Simulation summary

Task: estimate the r²SCAN+rVV10 result for CrSe2 (chromium selenide) (Pa-3).
Answer: atomic volume 18.8 Å3/atom